non-crystalline Si-Al-B-Ba-O-N (cation ratio Si:Al:B:Ba = 57:23:12:8, N/(N+O) = 0.48); r2SCAN+rVV10 (remark: a learned potential made the glass); harmonic specific heat at 500 K: 0.845 J/g·K; harmonic specific heat at 600 K: 0.901 J/g·K
a-Co–Nb–Si (69 at.% Co, 17 at.% Nb and 14 at.% Si); r2SCAN (remark: a learned potential made the glass); harmonic specific heat at 100 K: 0.216 J/g·K; harmonic specific heat at 150 K: 0.296 J/g·K; harmonic specific heat at 200 K: 0.338 J/g·K; harmonic specific heat at 250 K: 0.362 J/g·K; harmonic specific heat at 300 K: 0.376 J/g·K; harmonic specific heat at 400 K: 0.391 J/g·K
non-crystalline AlSiO<sub>x</sub> (Al:Si = 73:27); r2SCAN+rVV10 (remark: a learned potential made the glass); harmonic specific heat at 100 K: 0.234 J/g·K; harmonic specific heat at 150 K: 0.402 J/g·K; harmonic specific heat at 200 K: 0.549 J/g·K; harmonic specific heat at 250 K: 0.672 J/g·K; harmonic specific heat at 300 K: 0.771 J/g·K; harmonic specific heat at 400 K: 0.913 J/g·K
non-crystalline germanium silicon titanium oxide (Si/(Ge+Si+Ti) = 0.26, Ti/(Ge+Si+Ti) = 0.2); r2SCAN+rVV10 (remark: a learned potential made the glass); harmonic specific heat at 100 K: 0.238 J/g·K; harmonic specific heat at 150 K: 0.351 J/g·K; harmonic specific heat at 200 K: 0.442 J/g·K; harmonic specific heat at 250 K: 0.515 J/g·K; harmonic specific heat at 300 K: 0.573 J/g·K; harmonic specific heat at 400 K: 0.657 J/g·K